Formula & Symmetry & System & Method & Remark & Result \\
\hline
gaseous SiCl3(NEtMe) & - & name: trichloro(ethylmethylamino)silane & ωB97M-V//ωB97X-D3(BJ) & not checked against measurements & vertical ionization potential 9.04 eV; adiabatic ionisation potential (AIP) 8.45 eV; adiabatic EA 0.19 eV; E(neutral) − E(anion) at the anion's equilibrium geometry 2.36 eV \\
diamond cubic Si & Fd-3m & Se on Si's site next to interstitial Cl, charge +1, Cs symmetry & PBEsol at r²SCAN's lattice & - & Cl-Si bond distance at the defect in the 64-site cell with one k-point 2.091 Å \\
Hf$_2$Si$_2$O$_5$N$_2$ (amorphous) & - & reaction Hf-N + HF → Hf-F + H-N of one molecule with one Hf-N bond, for a representative 2 Å Hf–N bond, attacked Hf coordinated by 5 O and 1 N, leaving N by 2 Si and 1 Hf at 100° and 139° to the bond & PBE0-D3(BJ) on r²SCAN+rVV10 geometries & a learned potential made the glass & theoretical E$_g$(Γ) before the molecule arrives 5.32 eV \\
rutile TiO2 with 2 Er for Ti and 1 O vacancy in 16 formula units & - & lowest arrangement found, stress-free, space group P1, the ideal rutile cell's axes a ≤ b & r²SCAN+rVV10 & not checked against measurements; the rutile cell can't hold a distortion that may lower it; undoped rutile TiO2 comes out much too soft; includes local shifts around the defects & mean polar off-centring of titanium along the a axis 0.048 Å; average Ti polar off-centering along b 0.042 Å; average polar displacement of Ti along c 0.025 Å \\
pristine TiN(100) & - & reaction Ru(tmm)(CO)3 → Ru(tmm)(CO)2* + CO* (Ru(tmm)(CO)3 = tricarbonyl(trimethylenemethane)ruthenium) at a full inhibitor layer of N,N-dimethylaniline (bound by PhNMe2 → C8H10N* + ½ H2; 2.2 per nm²), less one molecule per cell,, supercell area 1.78 nm², p$_{gas}$ = 10 Pa & transition-state theory on rev-vdW-DF2//r²SCAN+rVV10 & not checked against measurements; its electronic state is in doubt; the product can fall back, so it assumes a further step that takes 1 s; with estimated vibrations & log10(net TOF / s⁻¹) at 150 °C, without competing reactions -7.8; log10(net TOF / s⁻¹) at 250 °C, without competing reactions -8.9; log10(net TOF / s⁻¹) at 350 °C, without competing reactions -9.6 \\
the gas-phase dissociative electron attachment e⁻ + TiH3 → TiH2⁻ + H & - & - & r²SCAN-D4//ωB97X-D3(BJ) & not checked against measurements; a ground state's spin is unsure & 0 K thermochemical threshold energy 1.85 eV \\
gaseous hydridodimethylaluminium (AlHMe2) & - & C atom (bonded to 3 H and Al; one of 2 alike), free gas-phase molecule & RPBE ΔSCF on r²SCAN+rVV10 geometries & its lab check passed, but lacked some of these elements & C 1s XPS binding energy on the vacuum scale with single-line experimental calibration 289.65 eV; ΔE$_B$(C 1s) relative to C bound to 4 H in CH$_4$(g) -1.19 eV \\
Σ5 (001) twist grain boundary in rock-salt ZrN & - & - & r²SCAN & - & radius of the largest empty sphere, measured to the nearest atom center 2.46 Å \\